First-principles data

r2SCAN meta-GGA run on monoclinic AlIn6Sb2As5 (Cm, no. 8) finished: mean distance from the Sb site to its 4 nearest neighbours = 2.789 Å
DFT (PBE) run on monoclinic Al3GaIn2Sb6 (Cm, no. 8) finished: mean distance from the Sb site to its 4 nearest neighbours = 2.755 Å
DFT (PBE) run on In2GaSbN4 (Cm) finished: mean distance from the Sb site to its 4 nearest neighbours = 2.310 Å
DFT (PBEsol) run on monoclinic AlGaInSb3 (Cm, no. 8) finished: mean distance from the Sb site to its 4 nearest neighbours = 2.714 Å
r2SCAN meta-GGA run on monoclinic Mg2Sb2O7 (C2/m, no. 12) finished: mean distance from the Sb site to its 4 nearest neighbours = 1.895 Å